Computed values

HSE06 predicts that SiTe (silicon monotelluride) [Cmc2<sub>1</sub>] has a computed band-gap energy of 1.0 eV. As measured, SiTe (amorphous) has an optical gap of 1.24 eV (mobility edge to mobility edge transition, pump-probe reflectivity). r2SCAN, harmonic predicts that Ir2Ge3 [R-3c] has a r2SCAN-calculated lowest optical vibrational frequency at Γ (minus sign for imaginary modes) of 31 1/cm, a highest zone-centre mode frequency from r²SCAN, neglecting LO–TO splitting of 280 1/cm, a r2SCAN frequency of the softest cell-doubling mode (imaginary shown as negative) of -82 1/cm, a frequency of the most unstable phonon mode from r2SCAN (negative, or 0 if all modes are stable) of -82 1/cm and a highest phonon frequency calculated with r2SCAN of 280 1/cm. the study of a defect (r2SCAN, along one configuration coordinate) predicts that Mg on Ga's site in CuCdGaS3 [Cm] has a full width at half maximum of the defect emission at room temperature of 0.14 eV. r2SCAN predicts that the (0001) surface of TaInSe<sub>2</sub> [P-6m2] has an adsorption energy of intact H<sub>2</sub>O (r²SCAN) of -0.13 eV. HSE06 gives Al<sub>4</sub>CdSb<sub>4</sub>S [R3m] an average volume per atom of 29 A^3/atom. r2SCAN predicts that the (101) surface of MgAg<sub>2</sub>GeS<sub>4</sub> [I-4] (remark: may be polar) has a surface formation energy of 0.5 J m-2. r2SCAN+rVV10 gives Hf4TiN4 [I4/m] an average volume per atom of 12 A^3/atom. r2SCAN predicts that HfNi<sub>2</sub>Si [P6<sub>3</sub>/mmc] (remark: the magnetic order is undecided) has a largest atomic magnetic moment of 0.08 μ_B, a μ<sub>0M</sub> of 0.04 T and a ferromagnetic stabilization energy relative to the lowest competing magnetic order of 0.0 meV per magnetic atom.